Crystal	Symmetry	Case	Theory	Remark	Result
Pt3S3SeTe2	P3m1	neutral Te vacancy defect (site 2 of 2), relative to the pure elements, supercell of 36 atoms	PET-MAD-S 1.6 (machine-learned potential)	doubtful: it includes the strain energy of another functional's geometry	E_f 1.72 eV
enargite-type copper thiophosphate	-	Hg on the Cu site (site 1 of 2), substituted fraction x = 1/12	DFT-r2SCAN	-	substitutional energy 1.96 eV
Rh8Ru	-	(100)-oriented film, film thickness ~8 Å, {110}-oriented with respect to the parent cubic axes, Ni in place of the outermost Rh	DFT-HSE06	-	calculated band gap Eg 0.00 eV
lithium potassium sulfate	P31c	Cd on the Li site, substituted fraction x = 1/6	OFR2	-	calculated widest DOS gap near the Fermi level EF 2.352 eV; calculated electronic gap between occupied and empty levels 0.867 eV